Calculated properties

DFT-PBEsol predicts that Nb2VAu9 (P-3m1) has an energy of formation of 0.16 eV per atom.
DFT-PBEsol gives ordered Mg0.2Zn0.8O (R-3m) an energy of formation of -1.64 eV per atom.
DFT (LDA) gives CdAlSbS (R3m) an energy of formation of -0.47 eV per atom.
DFT-r2SCAN gives KAlSi (P-6m2) an energy of formation of -0.10 eV per atom.
DFT-PBEsol gives TiVTaC3 (Imm2) an energy of formation of -0.72 eV per atom.
AM05 gives PbSiO4 (P222_1) (remark: doubtful: it includes the strain energy of another functional's geometry) an energy of formation of -1.62 eV per atom.
DFT-HSE06 predicts that VNbCSn (P-6m2) has an energy of formation of -0.47 eV per atom.
DFT-r2SCAN predicts that HfCuAl2 (P4/mmm) has an energy of formation of -0.39 eV per atom.
vdW-DF-cx predicts that NbPt2S2Se4 (P3m1) has an energy of formation of -0.62 eV per atom.
DFT-HSE06 predicts that BaMgBiBr (R-3m) has an energy of formation of -1.39 eV per atom.
DFT (LDA) gives K2MgGeTe4 (I-42m) (remark: doubtful: it includes the strain energy of another functional's geometry) an energy of formation of -0.68 eV per atom.
DFT (LDA) gives Sc2GaN3 (P2_1/m) (remark: doubtful: it includes the strain energy of another functional's geometry) an energy of formation of -1.64 eV per atom.
AM05 gives TaW2Mo (Imm2) an energy of formation of -0.10 eV per atom.
DFT-HSE06 gives Y2Au2Te (P-6m2) an energy of formation of -1.03 eV per atom.
DFT (LDA) gives RbNaZnS2 (C2/c) (remark: doubtful: it includes the strain energy of another functional's geometry) an energy of formation of -1.10 eV per atom.
vdW-DF2 gives ScAuSe2 (R-3m) an energy of formation of -1.10 eV per atom.
DFT-PBEsol gives AlNbO4 (Cmmm) an energy of formation of -2.89 eV per atom.
GAM predicts that SrPb4SeS4 (Imm2) has an energy of formation of -0.72 eV per atom.
PET-OMat-S (machine-learned potential) predicts that FeSeS (Pmn21) has an energy of formation of -0.42 eV per atom.
MACE-MPA-0 (machine-learned potential) gives Cu3As (P6_322) an energy of formation of 0.17 eV per atom. In experiments on Cu3As (phase not stated), the formation enthalpy is -11.715 kJ/mol, or -0.030354 eV/atom (298.15 K).
DFT-r2SCAN gives NbCoGa2 (P4/mmm) an energy of formation of -0.26 eV per atom.
mBEEF gives Co3NiMn4 (Im-3m) an energy of formation of -0.19 eV per atom.
DFT-PBEsol predicts that Ti6NbMo2Ni3 (Cmmm) (remark: doubtful: it relaxed to a cell whose proportions differ from the given one's by over 8%) has an energy of formation of -0.24 eV per atom.
DFT-r2SCAN gives Mg2Cd5S7 (R3m) an energy of formation of -1.06 eV per atom.